When hexagonal lutetium copper oxide LuCuO2 (space group #194) is calculated with optB88-vdW, the effective mass of electrons is 0.61 m_e.